Computed values

With r²SCAN, we obtain for Cs5K4Au (I4/mmm) a ρ$_{calc}$ of 1.94 g/cm3, an energy relative to competing phases of 1 meV atom⁻¹, an E$_{coh}$ of 1.10 eV per atom and a DOS at E$_{F}$ of 0.72 per eV per atom.

Calculations on AlGa$_{2}$Te$_{3}$ (#12) with r²SCAN yield a ρ$_{calc}$ of 4.66 g/cm3, an energy relative to competing phases of -1 meV atom⁻¹ and an E$_{coh}$ of 3.14 eV per atom.